| Compound | Space group | Theory | Result |
|---|---|---|---|
| Pt$_{9}$Mn$_{2}$Nb | P4/mmm | DFT-r2SCAN | resistivity times mean free path along worst axis 16.6 ×10⁻¹⁶ Ω m²; spin polarisation of current 5 % |
| NiZr$_{2}$N | Cmcm | DFT-r2SCAN | resistivity times mean free path along worst axis 49.6 ×10⁻¹⁶ Ω m² |